compound	system	theory	remark	¹⁷O C_Q [MHz]	electric field gradient asymmetry parameter
amorphous In-Ga-Zn-O (In:Ga:Zn = 4:1:1)	O atom (bonded to 2 Ga and 1 Zn; 3.31 Å from the defect) at an O vacancy (charge +2; the missing O was bonded to 3 In and 1 Ga; nearest metals Ga at 1.6 Å, In at 2.1 Å, In at 2.5 Å, In at 2.8 Å and In at 3.3 Å)	r2SCAN	such values missed their lab check; a learned potential made the glass	4.71	0.58